{"formula": "LiAuH2", "sg": "R-3m", "xc": "mBEEF", "remark": "doubtful: it includes the strain energy of another functional's geometry", "E_form [eV per atom]": -0.28}
{"formula": "tetragonal Sc5FeZn4", "sg": "#123", "case": "(110) surface, 9.1 Å film", "xc": "HSE12", "remark": "doubtful: it includes the strain energy of another functional's geometry", "surface energy [J/m^2]": 1.18}
{"formula": "tetragonal RbScO2", "sg": "#122", "case": "(110) surface, 4.2 Å film", "xc": "r²SCAN+D3(BJ)", "surface energy [J/m^2]": 1.16}
{"formula": "Sc3ZnN", "sg": "Cmcm", "xc": "r2SCAN", "E_form [eV per atom]": -1.02}
{"formula": "Ag2Al2STe3", "sg": "P1", "xc": "vdW-DF-cx", "calculated band gap Eg [eV]": 1.34}
{"formula": "orthorhombic AgSn5", "sg": "#69", "xc": "r2SCAN", "near-Fermi-level density of states (DOS, window half-width ≈ 0.4 eV) [states/eV per atom]": 0.423}
{"formula": "monoclinic Ge13Si3", "sg": "#8", "case": "Mn substituting for Si (site 2 of 3), 1 in 12", "xc": "HSE06", "calculated energy of the lowest unoccupied state relative to the highest occupied state [eV]": 0.000, "net spin magnetic moment per cell [μB]": 3.001, "maximum local spin moment [μB]": 3.863}
{"formula": "Sb3AsS6", "sg": "P21/m", "xc": "LDA", "remark": "doubtful: it includes the strain energy of another functional's geometry", "E_form [eV per atom]": -0.30}
{"formula": "trigonal Zr2TaNbN4", "sg": "#156", "xc": "r2SCAN", "near-Fermi-level density of states (DOS, window half-width ≈ 0.4 eV) [states/eV per atom]": 0.282}
{"formula": "monoclinic LaBiO4", "sg": "#14", "xc": "r2SCAN", "E_form [eV per atom]": -2.17}
{"formula": "orthorhombic Ni3Cu3Sn2", "sg": "#47", "xc": "HISS", "near-Fermi-level density of states (DOS, window half-width ≈ 0.4 eV) [states/eV per atom]": 0.320}
{"formula": "orthorhombic Pd3Au3Cu2", "sg": "#71", "case": "(100) surface, 9.8 Å film", "xc": "r2SCAN", "surface energy [J/m^2]": 1.57}
{"formula": "WMoSeTe3", "case": "neutral missing W atom in a sheet, 36-atom cell", "xc": "HSE06", "remark": "doubtful", "E_vac − E_CBM [eV]": 4.75}
{"formula": "tetragonal Ta4Rh", "sg": "#87", "xc": "PBEsol", "near-Fermi-level density of states (DOS, window half-width ≈ 0.2 eV) [states/eV per atom]": 0.666}
{"formula": "rhombohedral TiCuAl2", "sg": "#166", "xc": "PET-OMAD-S (machine-learned potential)", "E_form [eV per atom]": -0.07}
{"formula": "SrPd2Bi", "sg": "Pna21", "xc": "r2SCAN", "E_form [eV per atom]": -0.68}
{"formula": "MnAl5", "sg": "P6322", "xc": "PBEsol", "near-Fermi-level density of states (DOS, window half-width ≈ 0.4 eV) [states/eV per atom]": 0.427}
{"formula": "cubic Sc3AlO", "sg": "#221", "case": "Ge substituting for Al, 1 in 8", "xc": "optB88-vdW", "near-Fermi-level density of states (DOS, window half-width ≈ 0.4 eV) [states/eV per atom]": 0.692}
{"formula": "NiV2Se6", "sg": "C2/m", "xc": "rVV10", "cell volume per atom [Å^3/atom]": 20.6}
{"formula": "rhombohedral Fe5Pt", "sg": "#166", "case": "(11-20) surface, 7.7 Å film", "xc": "EAM (force field)", "remark": "not the ground state", "surface energy [J/m^2]": -0.07}
{"formula": "monoclinic NiGeP3", "sg": "#9", "case": "(010) surface, 15.8 Å film", "xc": "PBEsol", "calculated band gap Eg [eV]": 0.00}
{"formula": "monoclinic CsSc3Cu2Te6", "sg": "#12", "case": "neutral Cu-on-Sc antisite defect (6-fold site), 36-atom cell, from the pure elements", "xc": "LDA", "remark": "doubtful: it includes the strain energy of another functional's geometry", "formation energy E_f [eV]": 4.68}
{"formula": "monoclinic BiAs7Se12", "sg": "#6", "xc": "r2SCAN", "calculated band gap Eg [eV]": 0.81}
{"formula": "monoclinic Y2HfO5", "sg": "#15", "case": "Ta substituting for Hf, 1 in 4", "xc": "PBEsol", "substitutional energy [eV]": 3.03}